{"formula": "amorphous HfO2 surface with an OH density of 6.7 nm⁻² and chemisorbed O-Ru(C6H6)(chd·H)* formed when Ru(C6H6)(chd) reacts at O-H* with H transferred to the chd ligand", "case": "reaction Ru(C6H6)(chd·H)* + H2 → RuH(C6H6)* + chd·H2, 1.19 nm² cell", "xc": "HSE06-D3(BJ)//r²SCAN+rVV10", "remark": "not checked against measurements; one patch of a glass that a learned potential made; other bonds change too", "reaction energy from the separated reactants to the adsorbed products [eV]": 0.00, "energy of the separated products relative to the separated reactants [eV]": 0.54, "gaseous product desorption energy [eV]": 0.54}
{"formula": "clean copper (111) surface", "case": "reaction [C6H6N]* + SiH3(NSi2H6) → NSi2H6* + [C6H6N]SiH3 at a full inhibitor layer of aniline (bound by aniline → C6H6N* + ½ H2; 5.4 per nm²), less one molecule per cell,, 1.48 nm² cell", "xc": "optB88-vdW//r²SCAN+rVV10", "remark": "not checked against measurements; other bonds change too", "energy of the separated products relative to the separated reactants [eV]": 0.44}
{"formula": "clean TiN(100) surface", "case": "reaction [C8H17O3P]H* + MoCl5 → [C8H17O3P]MoCl4* + HCl at a full inhibitor layer of octylphosphonic acid (bound by OctPO3H2 → PC8H18O3* + ½ H2; 5.0 per nm²), 1.78 nm² cell", "xc": "r²SCAN+rVV10", "remark": "not checked against measurements", "reaction energy from the separated reactants to the adsorbed products [eV]": -1.58, "energy of the separated products relative to the separated reactants [eV]": -0.94}
{"formula": "bare W(110)", "case": "reaction WCl5 → WCl4* + Cl* at a full inhibitor layer of aniline (bound by aniline → C6H6N* + ½ H2; 2.7 per nm²), less one molecule per cell,, 1.48 nm² cell", "xc": "r²SCAN+rVV10", "remark": "not checked against measurements", "reaction energy from the separated reactants to the adsorbed products [eV]": -5.09}